Simulation summary

## Lu2HfS5 in C2/m
r2SCAN+D4 results
energy of a vacancy of S in a face: 4.62 eV

## Lu2Hf3S9 in C2/m, element: S
r2SCAN+D4 results
energy of a vacancy of S in a face: 4.30 eV

## AlS in P63/mmc, element: S
r2SCAN+D4 results
energy of a vacancy of S in a face: 3.92 eV

## SrLu2HfS6 in C2/m, element: S
r2SCAN+rVV10 results
energy of a vacancy of S in a face: 4.64 eV